monoclinic Co2AsO4Cl (P2_1/m), Si-for-As substitution (Si_As), 1 in every 4 substituted by r²SCAN -> calculated largest energy gap near the Fermi level 0.902 eV, calculated E_LUMO − E_HOMO 0.000 eV
monoclinic Nb3CoBi (P2_1/m) by r²SCAN -> electronic DOS in a window of about ±0.4 eV centered on the Fermi energy 0.696 states/eV per atom, modulus of rigidity (Hill average) 58.50 GPa, VRH-averaged elastic modulus E 154.1 GPa, Poisson's ratio νH in the Hill approximation 0.317, longitudinal wave velocity of the polycrystalline aggregate 4.727 km/s, polycrystalline transverse sound velocity 2.447 km/s
Janus SnSSe, free-standing 2D crystal, N = 2 layers by DFT-LDA -> electron band mass 0.32 m_e
Ti3Fe2Pd, (110) surface slab, slab thickness of about 8 Å, surface indexed in the ordered cell by MGGAC -> E_vac − EF 4.5 eV
orthorhombic Sc2Pd2Ga (100) (Immm), 8.5 Å thick film by GGA-PBEsol -> surface energy σ 1.6 J/m^2
SnGe4S2Se3 (R3m) by r2SCAN-L (remark: doubtful: the gap is so narrow that the bands may be inverted) -> harmonic mean of the directional hole effective masses 0.206 m_e
tetragonal FeNi4 (I4/m) by MACE-MPA-0 (machine-learned potential) -> mean atomic volume 11 Å³/atom
monoclinic RbZnI3 (C2/m), neutral Rb vacancy (V_Rb), supercell size: 30 atoms by DFT-LDA -> calculated largest energy gap near the Fermi level 2.880 eV, calculated E_LUMO − E_HOMO 0.000 eV
cubic V3Al2C (P4_132) by MS-PBEl -> formation energy per atom -0.4 eV/atom
cubic ScTiCo2 (110) (Fm-3m), 6.4 Å thick film by r²SCAN (remark: doubtful: it includes the strain energy of another functional's geometry) -> surface energy σ 2.1 J/m^2
tetragonal Rh4NiPdZn6 (I4/mmm) by r²SCAN -> electronic DOS in a window of about ±0.4 eV centered on the Fermi energy 0.522 states/eV per atom, alloy formation enthalpy from the P4/mmm parent compounds Rh2PdZn3 and Rh2NiZn3 10.90 meV atom⁻¹
β-HgS, Re-for-Hg substitution (Re_Hg), 1 in every 16 substituted by SG4 (remark: doubtful) -> ΔE_sub 2.1 eV
monoclinic K2PuCl6 (110) (C2/m), 11.7 Å thick film by r²SCAN -> magnetization M 0.4 Bohr magnetons per atom
tetragonal Cs2HgF5 (P4/mmm) by DFT-LDA -> electronic DOS in a window of about ±0.4 eV centered on the Fermi energy 0.433 states/eV per atom
orthorhombic Sn8As6SeS (Immm) by SevenNet-0 (machine-learned potential) -> polycrystalline transverse sound velocity 2.079 km/s, elastic-constant Debye temperature TD 235.8 K
tetragonal Y4Ga2N (I4/mmm) by PET-OMat-S (machine-learned potential) -> modulus of rigidity (Hill average) 28.55 GPa, VRH-averaged elastic modulus E 75.65 GPa, C11 145.9 GPa, C12 34.28 GPa, C13 51.78 GPa, C33 90.42 GPa
Zr4RhGa (I422), neutral Rh vacancy, 24-atom cell, from the pure elements by GGA-PBEsol -> formation enthalpy 2.6 eV
trigonal ZrNb3V8 (P3m1), Ta-for-vanadium substitution (Ta_V) (site 2 of 4), 1 in every 24 substituted by DFT-LDA -> electronic DOS in a window of about ±0.4 eV centered on the Fermi energy 1.162 states/eV per atom
cubic HfPdAgIn (F-43m), Si-for-In substitution (Si_In), 1 in every 8 substituted by PET-OMAD-S (machine-learned potential) -> ΔE_sub 0.3 eV
monoclinic Bi3AsTe3 (010) (P2_1/m), 6.5 Å thick film by BLYP -> E_vac − EF 3.8 eV
orthorhombic Ca3MgO4 (Cmmm) by DFT-LDA -> calculated VBM–CBM gap 3.8 eV
orthorhombic Sc2Ni4Pt4ZnAu (Pmm2) by GGA-PBEsol -> mean atomic volume 15 Å³/atom
tetragonal V4CrMn3 (P4/mmm), W-for-Cr substitution (W_Cr), 1 in every 4 substituted by r2SCAN+rVV10 -> ΔE_sub 0.3 eV
antiperovskite Mn4N (Pm-3m), H-for-N substitution (H_N), 1 in every 7 substituted by r²SCAN (remark: doubtful: two programs disagree under PBEsol) -> net magnetic moment of the simulation cell (spin only) 99.07 Bohr magnetons, largest local spin magnetic moment μ_spin 3.981 Bohr magnetons